Simulation summary

crystal, symmetry, case, method, remark, result
ZnInGaO4, R3m, Ag on Zn's site, DD-RSH-CAM, less sure for a partly filled d or f shell; the host's gap may be too wide; this method missed its lab check, trap level Et − Ev (+/0) 1.71 eV; trap depth Ec − Et (+/0) 2.76 eV; trap level Et − Ev (0/-) 3.02 eV; trap depth Ec − Et (0/-) 1.44 eV
an adlayer of tmm on Ru(10-15), -, "1.35 nm² cell, tmm: trimethylenemethane", r2SCAN+rVV10//rev-vdW-DF2, "a forced packing, past saturation", "adsorbate formation energy averaged over the layer, 5.2 nm⁻², with chemical potentials set by CH₄(g) and H₂(g) 4.00 eV"
diamond cubic Si, -, "substitutional selenium dopant, net charge +1, spin state S = 1/2, defect symmetry ~Td", r2SCAN on HSE06 geometries, -, total spin population on the Se atoms 0.02 electrons; total spin population on the Si atoms 0.98 electrons
amorphous SiO2 with 4.1 OH per nm², -, "reaction O-H* + LaCp3 → O-La(C5H5)2* + CpH (LaCp3 = tris(cyclopentadienyl)lanthanum), 1.45 nm² cell", r2SCAN+rVV10, one patch of a glass that a learned potential made; the slab has a lower form, ZPE(TS) − ZPE(separated reactants) -0.10 eV
a free-standing (111) film of 5 cation layers cut from polar orthorhombic (Pca21) HfO2, -, "polar axis c, bare", r2SCAN+rVV10, the same calculation in HSE06 missed its lab check; the k-mesh can miss a band edge, "ionisation potential from the bulk valence band maximum at the positively polarised face 6.28 eV; IP (bulk VBM, P⁻ surface) 8.51 eV"
conversion of adsorbed CH₂CO and adsorbed oxygen into adsorbed CHCO and adsorbed OH on Mo(110), -, -, rev-vdW-DF2, not checked against measurements, ΔE_rxn (species adsorbed separately) 0.54 eV